DFT results

r²SCAN gives an In atom (bonded to 6 O at 2.11 to 2.28 Å) in In-Zn-O in the amorphous phase (In:Zn at. ratio 5:1) (non-defective cell, melt-quench realization 6) (remark: such values missed their lab check, which had only other elements; a learned potential made the glass) a ¹¹⁵In nuclear quadrupole coupling constant (C_Q) of 178 MHz and a quadrupole asymmetry parameter η of 0.73.
HSE06 on r2SCAN geometries gives an In atom (bonded to 6 O at 2.11 to 2.59 Å) in a-In2O3 (non-defective cell, melt-quench realization 5) (remark: such values missed their lab check, which had only other elements; a learned potential made the glass) a ¹¹⁵In nuclear quadrupole coupling constant (C_Q) of -223 MHz.
HSE06 on r2SCAN geometries gives an In atom (bonded to 5 O at 2.08 to 2.28 Å) in amorphous In-Ga oxide (In:Ga = 3:1) (defect-free, quenched sample 5) (remark: such values missed their lab check, which had only other elements; a learned potential made the glass) a ¹¹⁵In nuclear quadrupole coupling constant (C_Q) of 148 MHz.
r²SCAN predicts that an In atom (bonded to 5 O; to 6 O without the defect; 2.25 Å from the defect) at an O vacancy (charge +2; the missing O was bonded to 1 In and 2 Ga; nearest metals In at 2.2 Å, Ga at 2.4 Å, Ga at 2.8 Å, Ga at 2.9 Å and Zn at 3.0 Å) in amorphous mixed oxide of indium, gallium and zinc in the atomic proportions 1:3:2 (remark: such values missed their lab check, which had only other elements; a learned potential made the glass) has a ¹¹⁵In nuclear quadrupole coupling constant (C_Q) of -256 MHz and a quadrupole asymmetry parameter η of 0.76.
HSE06 on r2SCAN geometries gives an In atom (bonded to 5 O; 2.94 Å from the defect) at an O vacancy holding two H (charge +2; as one H on metal and a hydroxyl; the missing O was bonded to 2 In and 1 Ga; nearest metals Ga at 1.8 Å, In at 2.3 Å, In at 2.4 Å, Zn at 3.4 Å and Zn at 3.7 Å) in amorphous In-Ga-Zn oxide (In:Ga:Zn = 5:1:6) (remark: such values missed their lab check, which had only other elements; a learned potential made the glass) a ¹¹⁵In nuclear quadrupole coupling constant (C_Q) of 180 MHz.
HSE06 on r2SCAN geometries gives an In atom (bonded to 6 O; 3.49 Å from the defect) at interstitial H (charge -1; as H on metal; nearest metals In at 1.8 Å, Zn at 2.7 Å, In at 2.9 Å, In at 3.3 Å and Ga at 3.3 Å) in amorphous mixed oxide of indium, gallium and zinc in the atomic proportions 10:1:1 (remark: such values missed their lab check, which had only other elements; a learned potential made the glass; the structure isn't a minimum in HSE06; usually not the lowest form at this charge) a ¹¹⁵In nuclear quadrupole coupling constant (C_Q) of -416 MHz.
r²SCAN gives an In atom (bonded to 6 O; to 5 O without the defect; 3.85 Å from the defect) at an O vacancy (charge 0; the missing O was bonded to 2 In and 2 Ga; nearest metals In at 1.7 Å, Ga at 1.7 Å, In at 2.1 Å, Ga at 2.9 Å and Ga at 3.6 Å) in In-Ga-O in the amorphous phase (In:Ga at. ratio 2:1) (remark: such values missed their lab check, which had only other elements; a learned potential made the glass; includes a lasting rearrangement of the glass) a ¹¹⁵In nuclear quadrupole coupling constant (C_Q) of 107 MHz and a quadrupole asymmetry parameter η of 0.44.
LAK on r2SCAN geometries gives an In atom (bonded to 4 O; 3.87 Å from the defect) at an O vacancy with one H 2.4 Å away (charge -1; as H on metal; the missing O was bonded to 2 In and 2 Zn; the metals nearest to the vacant site are In at 1.8 Å, Zn at 2.2 Å, In at 2.4 Å, Zn at 2.4 Å and Zn at 3.5 Å) in In-Zn-O in the amorphous phase (In:Zn at. ratio 1:2) (remark: such values missed their lab check, which had only other elements; a learned potential made the glass; it may ionize in a larger cell; metals trap two of the electrons, and in HSE06 such forms are almost never as stable as charge +1) a ¹¹⁵In nuclear quadrupole coupling constant (C_Q) of 235 MHz.